fluorinated bixbyite In2O3(111) surface (3.4 bridging F/nm²), surface In atom (bonded to 5 O, and to Cl of the adsorbate; 1.3 Å below the adsorbate-free surface's top heavy atom) beside reacted SiMe3Cl (split into C3H9FSi (with F from the slab, with no bond to the surface) and Cl (on In)), adsorbate coverage of 0.56 per nm² by HSE06 ΔSCF on r2SCAN+rVV10 geometries (remark: its lab check passed, but had no case like this; other products may be lower) => In 3d5/2 binding energy shift relative to the substrate peak 0.26 eV
bare InP(110) surface, surface In atom (bonded to 3 P, and to N of the adsorbate; 0.2 Å below the adsorbate-free surface's top heavy atom; one of 2 alike) beside reacted Sn(NMe2)4 (split into C6H18N3Sn (on In) and C2H6N (on P)), adsorbate coverage of 0.68 per nm² by HSE06 ΔSCF on r2SCAN+rVV10 geometries (remark: its lab check passed, but had no case like this; other products may be lower) => In 3d5/2 binding energy shift relative to the substrate peak 0.02 eV